Within r²SCAN+rVV10, a free-standing (001) slab of tetragonal (P42/nmc) HfO₂ with 8 cation layers (indexed on a 3.6 × 3.6 × 5.2 Å cell, with 2 × (O replaced by 2 F) on each face per 25 Å² cell) (remark: not checked against measurements; the film left that phase as it relaxed, and what it became depends on the search) is found to have a mean bond length in cation layer 1 (counted from the surface, mean of both faces) of 2.144 Å, a mean bond length in cation layer 2 (counted from the surface, mean of both faces) of 2.131 Å, a mean bond length in cation layer 3 (counted from the surface, mean of both faces) of 2.155 Å and a mean bond length in cation layer 4 (counted from the surface, mean of both faces) of 2.147 Å.
Within r²SCAN+rVV10, a substrate-free Hf₀.₅Zr₀.₅O₂ film with a thickness of 8 cation layers, cut parallel to the (110) plane of the polar Pca21 crystal (polar axis c, Hf and Zr in alternate planes, with 3 HF taken up on each face per 37 Å² cell) (remark: not checked against measurements) is found to have a mean bond length in cation layer 1 (counted from the surface, mean of both faces) of 2.107 Å, a mean bond length in cation layer 2 (counted from the surface, mean of both faces) of 2.125 Å, a mean bond length in cation layer 3 (counted from the surface, mean of both faces) of 2.138 Å and a mean bond length in cation layer 4 (counted from the surface, mean of both faces) of 2.136 Å.
a substrate-free ZrO₂ film with a thickness of 8 cation layers, cut parallel to the (110) plane of the polar Pca21 crystal (polar axis c, with 3 × (O added as a peroxide) on each face per 37 Å² cell) was studied in r²SCAN+rVV10 (remark: not checked against measurements), where its mean bond length in cation layer 1 (counted from the surface, mean of both faces) equals 2.122 Å, its mean bond length in cation layer 2 (counted from the surface, mean of both faces) equals 2.147 Å, its mean bond length in cation layer 3 (counted from the surface, mean of both faces) equals 2.148 Å and its mean bond length in cation layer 4 (counted from the surface, mean of both faces) equals 2.147 Å.